At the DFT (r2SCAN) level, a B20 ruthenium monosilicide(001) slab (7.0 Å film) shows a WF of 4.66 eV.

At the DFT (PBE) level, a HfCoSi(110) slab [F-43m] (6.1 Å film) shows a WF of 4.03 eV.

At the DFT (PBEsol) level, the (11-20) surface of CoNiSi4 [R-3m] (7.5 Å film) shows a WF of 5.04 eV.

According to DFT (r2SCAN), an IrMoO₅(010) slab [Amm2] (3.9 Å film) has a WF of 5.78 eV.

At the DFT (LDA) level, a D019 Ti₃Sn(0001) slab (4.7 Å film) shows a WF of 4.50 eV.

At the DFT (r2SCAN) level, a Sn₃SeTe₂(010) slab [C2/m] (19.7 Å film) shows a WF of 4.16 eV.

At the DFT (PBEsol) level, a Sc₂Al(10-10) slab [P6₃/mmc] (12.6 Å film) shows a WF of 3.70 eV.

At the DFT (PBEsol) level, a η-AuSn₄(001) slab [Ccce] (6.5 Å film) shows a WF of 4.06 eV.

At the PW91 level, a hcp palladium(0001) slab (6.8 Å film) shows a WF of 5.26 eV. Experiment gives Pd (Fm-3m) a work function of 5.12 eV (given as minus the chemical potential of the bulk metal).

At the DFT (PBEsol) level, In on the Sn site (In_Sn) (site 1 of 2) in a sheet of TaSn₃Se₈ (1 in 6) shows a WF of 5.53 eV.

According to PBE+D4, Br substituting for S (next to 3 Sb) in a sheet of Bi2Sb2S3Te3 (1 in 6) (remark: doubtful) has a WF of 4.41 eV.

At the DFT (PBE) level, the (100) surface of FeCo4 [C2/m] (3.6 Å film) shows a WF of 4.22 eV.